Simulation summary

| Compound | Space group | System | Functional | Remark | Result |
|---|---|---|---|---|---|
| bixbyite In2O3 | Ia-3 | Hf on In's site next to interstitial O, charge 0, spin 1/2, on the In site with 6 O at a mean 2.19 Å, about C1 symmetry, nucleus: In with 6 O at 2.10 to 2.23 Å, 2.1 Å from the atom with the most spin | r2SCAN on HSE06 geometries | this charge is never the stable one; the isotropic part lacks core polarization | indium-115 isotropic HFC constant -60.4 MHz; ¹¹⁵In dipolar hyperfine coupling T (A∥ = A_iso + 2T) -1.37 MHz |
| an O dangling bond (backed by two Hf) with added H near the interface of amorphous HfO2 on monolayer WS2 | - | 1.2 Å into the amorphous HfO2 from interface 2 | HSE06+D3(BJ) | one site in one model; a lower structure may be missing; not checked against measurements | reaction energy for passivation exchanging atoms with gas-phase H2, Fermi level at mid-gap of monolayer WS2, exothermic negative -1.62 eV |
| hydroxylated (-111) surface of monoclinic ZrO2 with 4.5 bridging OH groups per nm² | - | O atom (bonded to C and Si, and to Zr of the surface; accepting an H bond from O) of intact adsorbed SiMe3(OEt), coverage 0.75 per nm² | r2SCAN+rVV10 | a bond of the surface opens | O–C bond length 1.46 angstrom; O–Si bond length 1.71 angstrom; length of the O-Zr bond to the substrate 2.50 angstrom; acceptor···H separation in the H bond accepted from O–H 2.04 angstrom; height above the topmost non-hydrogen atom of the adsorbate-free surface 1.2 angstrom |
| monoclinic HfO2 | P21/c | Nb on Hf's site next to interstitial N, charge +2 | r²SCAN | - | Bader atomic charge at a single O site (distance to defect centre: 3.7 Å) -1.34 e |
| wurtzite AlN | P63mc | Hf on Al's site next to Ti on Al's site, charge +1, spin 1/2, about Cs symmetry, nucleus: Hf with 5 N at 2.01 to 2.90 Å, part of the defect, 3.15 Å from the atom with the most spin | r2SCAN on HSE06 geometries | hardly checked against measurements for such a metal; the isotropic part lacks core polarization | A_iso(¹⁷⁷Hf) -6.92 MHz; ¹⁷⁷Hf dipolar HFC A_dip (A∥ = A_iso + 2A_dip) 1.70 MHz |
| the (1 1 12)[1-10] symmetric tilt grain boundary in C11b WSi2 | - | - | PBEsol with spin–orbit coupling + Landauer transport | the same calculation in r2SCAN missed its lab check on pure metals' clean boundaries; sensitive to the cell, as the crystal has few channels | resistance–area product (RA) 11.5 fΩ m²; electron reflection coefficient R (mean) 64.4 %; Landauer conductance per unit cross-sectional area 0.05613 ×10¹⁵ S/m² |
| ZnSe (zinc selenide) | F-43m | Zn-site In in the core of the 30° Zn-core Shockley partial, Burgers vector 1/6⟨112⟩, line along ⟨110⟩, glide plane (111), core structure: glide set, unreconstructed, one defect per 16.0 Å of line | r²SCAN | this method missed its lab check in Si; only the best place tried, as it's hardly bound or is repelled; includes the potential of a charged line, which depends on the cell | dislocation binding energy with the Fermi level at the middle of the band gap, positive if attractive, defect charge +1 in the bulk and -1 at the dislocation core 0.01 eV |
| amorphous In-Zn oxide (In:Zn = 1:2) | - | In atom (bonded to 5 O; 3.85 Å from the defect) at an O vacancy (charge 0; the missing O was bonded to 2 In and 1 Zn; nearest metals Zn at 1.6 Å, In at 1.7 Å, In at 1.8 Å, In at 3.3 Å and Zn at 3.6 Å) | LAK on r2SCAN geometries | such values missed their lab check, which had only other elements; a learned potential made the glass | ¹¹⁵In NQCC (C_Q) 196 MHz |
| wurtzite ZnO | P63mc | F on O's site next to Sn on Zn's site, in its lowest form at each charge | DD-r2SCAN | not checked against measurements | trace of the relaxation volume tensor for q = +1, EF at the VBM 11.6 Å^3; relaxation volume (charge state +1, electron reservoir at the CBM) 14.1 Å^3; biaxial strain coefficient of the formation energy ((001) plane, tensile strain positive) in charge state +1, Fermi energy at the valence-band maximum -155 meV/%; strain sensitivity of the defect formation energy under [100] uniaxial tensile stress, signed minimum over orientations (q = +1, Fermi level at VBM) -55 meV/%; formation energy change per unit tensile strain under [100] uniaxial stress, highest value over orientations, q = +1, EF at the valence band maximum -17 meV/% |
| reaction step from NiCl2* and Si(CH3)3* to NiCl* and SiCl(CH3)3* on the Ni(111) facet | - | - | harmonic transition-state theory on optB88-vdW//rev-vdW-DF2 | the same calculation in rev-vdW-DF2 missed its lab check on barriers; only an estimate, as no saddle converged | log10 of the forward rate constant in s⁻¹ at 200 °C, per site at unit coverages -4.3; log10 of the forward rate constant in s⁻¹ at 300 °C, per site at unit coverages -1.5; log10 of the forward rate constant in s⁻¹ at 400 °C, per site at unit coverages 0.5; log10 of the backward rate constant in site⁻¹ s⁻¹ at 300 °C and unit coverages 5.1 |
| diamond:Te (Fd-3m host, 1.56% Te occupancy of the C sites, 2.8×10²¹ dopants per cm³) | - | periodic array of neutral dopants, at the undoped r2SCAN lattice, site symmetry 3m, no spin-orbit coupling | TASK on r2SCAN geometries | not checked against measurements; another form is close in energy, and other methods may prefer it | theoretical mean energy of the in-gap impurity band above the valence band maximum 3.58 eV; theoretical E_min − E_VBM for the impurity band in the gap 3.06 eV; theoretical maximum energy of the in-gap impurity band (IB), referenced to Ev 3.82 eV; occupied fraction of the impurity-derived gap states 100 %; dopant (Te) contribution to the in-gap defect band 35 %; projection of the in-gap impurity band onto the atoms adjacent to Te 32 % |
| amorphous Ga-Zn oxide (Ga:Zn = 1:1) | - | mean spectrum of 8 random O atoms, defect-free, quenched sample 6, 1 eV broadening, energy scale calibrated to ZnO's measured peak | LAK with a full core hole on r2SCAN geometries | not checked against measurements; a learned potential made the glass | O K-edge peak absorption cross section (single peak) 1.11 Mb |
| tausonite (STO) | - | Pd_Sr | HSE | - | shortest Pd–O separation, defect charge -1 2.29 angstrom; off-center distance of the Pd dopant, charge state -1 0.47 angstrom; shortest Pd–O separation, defect charge -2 2.65 angstrom; off-center distance of the Pd dopant, charge state -2 0.23 angstrom |
| amorphous Ga-Zn oxide (Ga:Zn = 2:1) | - | O atom (bonded to 2 Ga and 1 Zn; 3.60 Å from the defect) at an O vacancy (charge +2; the missing O was bonded to 2 Ga and 1 Zn; nearest metals Zn at 2.2 Å, Ga at 2.9 Å, Ga at 3.4 Å, Ga at 3.4 Å and Zn at 3.4 Å) | r²SCAN | such values missed their lab check; a learned potential made the glass; includes a lasting rearrangement of the glass | C_Q(¹⁷O) -4.79 MHz; quadrupolar asymmetry parameter ηQ 0.86 |
| R3m InGaZnO4 with 2.78% of the O atoms replaced by Br (1.4×10²¹ cm⁻³) | - | crystal with Ga and Zn in separate layers, periodic array of neutral dopants, site beside 1 Ga and 3 Zn, at the undoped r2SCAN lattice, site symmetry m, no spin-orbit coupling | HSE06 on r2SCAN geometries | not checked against measurements | no. of mobile electrons per dopant atom 1; theoretical undoped host band gap 2.995 eV |
| β-Ga2O3 | C2/m | Tc on Ga's site, charge +3, spin 1/2, on the Ga site with 4 O at a mean 1.84 Å, about Cs symmetry, nucleus: O with 1 Tc at 1.76 Å and 2 Ga at 1.97 to 2.23 Å, 1.76 Å from the atom with the most spin, mean of 2 alike | r2SCAN on HSE06 geometries | - | ¹⁷O quadrupolar coupling constant CQ -3.40 MHz; integrated spin magnetization in the atom's Voronoi volume 0.071 electrons |
| interstitial O near the interface of amorphous Al2O3 on β-Ga2O3(-201) | - | 3.1 Å into the amorphous Al2O3 from interface 1, bonded to 2 Al + 1 O at charge +2, bonded to 3 Al at charge -2 | r²SCAN | one site in one model; the same calculation in HSE06 missed its lab check | ε(0/-2) above the β-Ga2O3 valence band maximum 2.00 eV |
| BAs (F-43m) with S on 6.25% of the As sites (2.3×10²¹ cm⁻³) | - | periodic array of neutral dopants, at the undoped r2SCAN lattice, no spin-orbit coupling | TASK on r2SCAN geometries | not checked against measurements | v_doped/v_undoped (band velocity at the Fermi surface, supercell folding corrected) 0.97; retained spectral weight (unfolded band, Fermi surface) 92 %; S character of the band at the Fermi surface 9.1 %; projected weight of the undoped band on the atom to be replaced, at the Fermi surface 3.5 % |
| C dangling bond (backed by three Si) with added OH near the interface of Al2O3 on 4H-SiC(0001) | - | 1.0 Å into the 4H-SiC from interface 2, the C face, (000-1), of 4H-SiC against Al2O3 | r²SCAN | one site in one model; shallow levels aren't counted; a lower structure may be missing; includes a wider rearrangement of the stack; involves a charge that breaks a bond of the interface's own; the carrier is trapped on other atoms nearby; its depth differs with its charge | stable charge state q at EF = EV (4H-SiC) 0.00 e; stable charge state at the CBM of 4H-SiC -2 e |
| a shorted capacitor of polar (Pca21) ZrO2 (001) between LaO-ended LaNiO3(001) electrodes | - | 8 cation planes thick, cubic perovskite LaNiO3 strained to fit the film, abrupt single-domain model, polarization counted from cubic fluorite | PBEsol on r2SCAN+rVV10 geometries | not checked against measurements; the electrode is strained by up to 5.7%; an electrode reconstructed | internal electric field along the film normal (positive along the polarization) -1.9 MV/cm |
| Nb solute at the Σ5(310)[001] STGB in fcc Cu | - | most stable site, one solute atom per 0.81 nm² | r²SCAN | - | shortest Nb-Cu distance from the solute 2.67 angstrom; Nb solute charge from Bader analysis 1.22 e; local magnetic moment of the Nb solute from Hirshfeld analysis 0.00 Bohr magnetons; Voronoi volume of the Nb solute 14.8 Å^3 |
| gaseous SnMe3F | - | name: fluorotrimethyltin | binary-encounter-Bethe (BEB) theory on G0W0 levels//ωB97X-D3(BJ) | this method missed its lab check | total electron-impact ionization cross section at the peak 14.4 Å² |
| NiSi2 (nickel disilicide) | Fm-3m | solute Na atoms, rich limits set by the pure elements or spontaneous vacancies, ignoring other compounds | optB86b-vdW on r2SCAN geometries | the same calculation in r2SCAN missed its lab check | activation energy for Si-vacancy-mediated diffusion at equilibrium under Ni-rich conditions, referenced to the most stable site 1.31 eV; Si-rich equilibrium activation enthalpy of diffusion via V_Si, with its most stable site as the zero of energy 1.80 eV |
| Ge(110):H (1 H per top Ge) | - | etch step (*Ge)Ge(OH)3 + H2O(g) + NH3(g) → *GeH + Ge(OH)4(g) + NH3(g) (H2O breaking the last Ge-Ge back bond, with NH3 as the proton's relay; once the site has reacted with 2 H2O), 1.36 nm² cell | rev-vdW-DF2//r2SCAN+rVV10 | not checked against measurements; may include the relief of strain in an etched pit | ΔE_rxn with reactants and products at infinite separation -0.68 eV; reaction energy from separated reactants to adsorbed products -1.24 eV; ΔE for desorbing both volatile reaction products 0.56 eV |